Calculated properties

When a single-atom Ti adsorbate on free-standing monolayer 2H-WSe2 at −2% biaxial strain is calculated with rev-vdW-DF2, the charge state with the lowest formation energy at midgap EF is 0.00 e.